DFT results

Within PBE+D3(BJ), 1T-titanium ditelluride (remark: without LO-TO splitting) is found to have a maximum zone-center phonon frequency (no LO-TO splitting) of 282 cm⁻¹. Ca2FeMoBi4 (P-4m2) (at 6 GPa) was studied in MS2, where its total magnetic moment per atom equals 0.4 μ_B/atom.